DFT results

Calculations on SnBiF in P3m1 with PET-MAD-S 1.6 (machine-learned potential) (remark: doubtful: it includes the strain energy of another functional's geometry) yield an E_form of -0.74 eV atom⁻¹.

With MACE-MPA-0 (machine-learned potential), we obtain for HfW3Mo2N6 in P-3m1 an E_form of -0.43 eV atom⁻¹.

With MACE-MPA-0 (machine-learned potential), we obtain for Fe3PtCo in P4mm an E_form of -0.09 eV atom⁻¹.

Calculations on SrSnSb in R3 with PBE+SOC (remark: doubtful: it includes the strain energy of another functional's geometry) yield an E_form of -0.48 eV atom⁻¹.